Ba3GaN3 (Pnma), temperature: 900, bands: hse06, carriers: electrons, doping: 19 by AMSET without the carriers' screening of phonons (r2SCAN's bands fitted to HSE06's, with spin-orbit coupling) -> n-type Seebeck coefficient S (10¹⁹ cm⁻³, 900 K, AMSET) -301 uV/K, maximum n-type power factor at 900 K (AMSET) 3.0 μW/(cm K²), AMSET-calculated best-axis power factor (PF) at 900 K, maximized over electron concentration 4.0 μW/(cm K²), best-to-worst-axis S²σ ratio at 900 K from AMSET, at the electron concentration that maximizes the best-axis S²σ 2.0, peak n-type ZT at 900 K with an assumed lattice thermal conductivity 0.23
trigonal CuZn2S2I (#156) by r2SCAN meta-GGA -> bulk modulus K 64 GPa
orthorhombic LuTiTaO6 (#33) by HSE06 hybrid DFT -> E_f -3.3 eV atom⁻¹
monoclinic Hg5CdS6 (10-1) surface (#5) by r2SCAN meta-GGA -> surface energy per unit area 0.2 J/m²
rhombohedral MgGa2As2 (#166) by r2SCAN meta-GGA -> mean atomic volume 21 Å3/atom
beta-LiAlO2 by DD-RSH-CAM -> computed DD-RSH-CAM minimum direct gap minus fundamental gap 0.22 eV
cubic ordered Ga0.25Al0.75Sb (#215) by AMSET without the carriers' screening of phonons (r2SCAN's bands fitted to HSE06's, with spin-orbit coupling) -> polar optical phonon (POP) fraction of intrinsic hole scattering at room temperature 77 %, p-type power factor anisotropy at room temperature (AMSET, best-axis peak over worst-axis value at the same doping) 1.0, (S²σ)_max for hole doping along the highest-PF axis (AMSET, T = 300 K) 17.2 μW/(cm K²), p-type conductivity at p = 10¹⁹ cm⁻³ and 300 K (AMSET) 282 S/cm, AMSET-calculated mobility at room temperature for a hole concentration of 10¹⁹ cm⁻³ 176 cm²/(V s)
triclinic SiPO3N (#1) by HSE06 hybrid DFT -> computed direct band gap 6.98 eV
tetragonal Hg2ZnTe3 (#119), gap: own, wavelength: 248, period: 100, width: 30, height: 150 by r2SCAN with the gap of VASP's r2SCAN, with independent particles -> index of refraction of the film at 248 nm 2.18, k_film(248 nm) 2.03
CaAgCdO3 (P-1) by r2SCAN meta-GGA -> computed Kane energy E_P of the lowest direct interband transition 1.01 eV
tetragonal V5ReSi2 (#115) by r2SCAN meta-GGA -> net magnetization 0.0 Bohr magnetons per atom
orthorhombic ScGeSbTe4 (#62) by r2SCAN meta-GGA -> mass density 5.42 g/cm³, E_hull (compound itself excluded from the hull) 43 meV atom⁻¹, cohesive energy 3.33 eV atom⁻¹
trigonal ordered Ge0.5Si0.5B19As19 (#143) by HSE06 hybrid DFT -> E_f -0.1 eV atom⁻¹
2H-VS2 (P63/mmc) by r2SCAN+rVV10 -> modulus of rigidity (G) 29 GPa, elastic modulus (E) 74 GPa
ZrMo6S8 (P-1) by r2SCAN meta-GGA -> E_f -1.0 eV atom⁻¹
Dy10Se11S3 (P2/m) by r2SCAN+rVV10 -> mass density 7.23 g/cm³, E_hull (compound itself excluded from the hull) 11 meV atom⁻¹, N(E_F) 0.12 per eV per atom